- beta-Si3N4 in P63/m, Li on Si's site, charge -3, no free-carrier scattering, 1e20 defects/cm³, averaged over directions: HSE06 (partly with r2SCAN force constants) + T-matrix and Boltzmann transport (remark: the same calculation in r2SCAN missed its lab check on dopants that give free carriers; the defect's scattering is probably a little low; this method makes the pure crystal's conductivity far too high) κ<sub>ph</sub> at room temperature for a 20 nm phonon-boundary scattering length 17.7 W/(m·K), κ<sub>ph</sub> at room temperature for a 100 nm phonon-boundary scattering length 35.0 W/(m·K), κ<sub>ph</sub> at room temperature for a 1000 nm phonon-boundary scattering length 66.6 W/(m·K)
- corundum (aluminum(III) oxide), La atom occupying an Al lattice site, neutral charge state, relaxed off-site La, defect density 1e20 cm^-3: HSE06 (partly with r2SCAN force constants) + T-matrix and Boltzmann transport (remark: the same calculation in r2SCAN missed its lab check; may not be converged in the phonon mesh) lattice thermal conductivity perpendicular to the c axis at room temperature 24.7 W/(m·K), c-axis lattice thermal conductivity κ<sub>L</sub> at room temperature 25.8 W/(m·K)